Compound; Symmetry; Theory; Remark; Formation energy [eV per atom]
AgRhS2; P3m1; LDA; doubtful: it includes the strain energy of another functional's geometry; -0.4
InGa; P4/mmm; PET-OMat-S (machine-learned potential); doubtful: it relaxed to a cell whose proportions differ from the given one's by over 8%; 0.0
Co6Lu2YCa3; Cmmm, #65; r2SCAN+rVV10; -; 0.3
InAgFr2Cl6; Fm-3m, #225; PET-MAD-S 1.6 (machine-learned potential); -; -1.7
GaIn4P3As2; R3m, #160; GGA-PBEsol; -; -0.2
Sc2BaS2Se2; Cccm, #66; AM05; doubtful: it includes the strain energy of another functional's geometry; -1.7
VLaBa2O6; Fm-3m, #225; vdW-DF-C09; doubtful: it includes the strain energy of another functional's geometry; -3.2
Ga4P3Sb; R3m; r²SCAN; -; -0.4
Au2HPS4; P1; r²SCAN; -; -0.2
CuNbHf; P4/nmm, #129; AM05; -; -0.1
IrV2Ti2; I4/mmm, #139; HSE; -; -0.5
InNaRb2F6; Fm-3m, #225; PBEsol+D3; -; -3.0